{"formula": "Li₃FeO₄", "sg": "Cmmm", "xc": "r2SCAN", "theoretical density [g/cm3]": 3.66, "energy above the convex hull of competing phases [meV atom⁻¹]": 77, "cohesive energy per atom [eV/atom]": 4.40}